First-principles data

According to r2SCAN meta-GGA, tetragonal Ti3Au5 (P4/mmm, No. 123) has a nearest neighbours (Ti–Au) of 2.80 Å.
According to r2SCAN meta-GGA, tetragonal Ti3Ir2Pt (P4/mmm, No. 123) has a mean Bader charge (Ti) of 1.49 e, a mean Bader charge (Ir) of -1.55 e and a mean Bader charge (Pt) of -1.37 e.
According to r2SCAN meta-GGA, orthorhombic BaPtO2 (Cmcm, No. 63) has a mean Bader charge (Ba) of 1.58 e, a mean Bader charge (Pt) of 0.63 e and a mean Bader charge (O) of -1.10 e.
At the r2SCAN meta-GGA level, monoclinic La2ScAl (P21/m, No. 11) shows a unscreened plasma energy of free electrons of 2.18 eV, a least unscreened plasma energy over polarisations of 1.86 eV, a lowest plasmon of 12.07 eV, a plasmonic quality −ε1/ε2 at 633 nm of 0.17, a sunlight absorbed by an opaque piece of 39 % and a daylight through a 10 nm film of 21 %.
According to HSE06 hybrid DFT, KAc(CN2)2 (I422) has a computed least direct gap of 4.57 eV, a computed band gap with spin-orbit coupling of 4.49 eV and a computed least direct gap with spin-orbit coupling of 4.57 eV.
At the r2SCAN+rVV10 level, orthorhombic (HBr)2(HI) (Cmc21, No. 36) shows a nearest neighbours (H–Br) of 1.44 Å and a nearest neighbours (H–I) of 1.66 Å.
According to r2SCAN meta-GGA, monoclinic Ca2RhSn2 (C2/m, No. 12) has an absorption of a small sphere in water (400 to 700 nm) of 22 μm²/μm³ and an absorption of a small sphere in water (700 to 1350 nm) of 7.7 μm²/μm³.
According to r2SCAN shifted to the HSE06 gap, SrDyF5 (C2/c) has a refractive index at long wavelengths of 1.52, an electronic permittivity of 2.32, a refractive index at 589 nm of 1.53, a birefringence at long wavelengths of 0.020, a birefringence at 589 nm of 0.021 and a Abbe number of 110.
At the r2SCAN+U level, Fe-langasite Sr3Fe3TaSi2O14 shows a mean Bader charge (Sr) of 1.68 e, a mean Bader charge (Fe) of 1.89 e, a mean Bader charge (Ta) of 3.02 e, a mean Bader charge (Si) of 3.30 e and a mean Bader charge (O) of -1.45 e.
At the r2SCAN meta-GGA level, orthorhombic LuPd2Si (Pnma, No. 62) shows an absorption of a small sphere in water (400 to 700 nm) of 17 μm²/μm³ and an absorption of a small sphere in water (700 to 1350 nm) of 5.1 μm²/μm³.
At the r2SCAN meta-GGA level, Cu6GaO8 (Fm-3m) shows a quadrupole coupling size (Ga) of 19.0 MHz, a highest NQR line (Ga) of 10.3 MHz, a field gradient Vzz (O) of -8.78 ×10²¹ V/m², a field gradient's asymmetry (O) of 0.44, a quadrupole coupling size (O) of 5.43 MHz and a highest NQR line (O) of 1.57 MHz.
According to r2SCAN + SOC, monoclinic RaTi(AsO4)2 (C2/m, No. 12) has a valence spin splitting of 0.00 meV, a valence spin splitting coefficient α of 0.00 eV Å, a conduction spin splitting of 0.00 meV and a conduction spin splitting coefficient α of 0.00 eV Å.
According to r2SCAN meta-GGA, cubic HfFeCoIn (F-43m, No. 216) has a volume of 15.6 Å³/atom.
At the r2SCAN meta-GGA level, monoclinic CaMn2Bi2 (P21/m, No. 11) shows an energy of formation of -0.39 eV/atom.
According to r2SCAN+rVV10, monoclinic Tl3RhO3 (P21/m, No. 11) has a permittivity at 633 nm (ε1) of 9.5 and a permittivity at 633 nm (ε2) of 6.0.
According to HSE06 hybrid DFT, hexagonal Mn3FeN3 (P63/mmc, No. 194) has a computed band gap of 0.00 eV.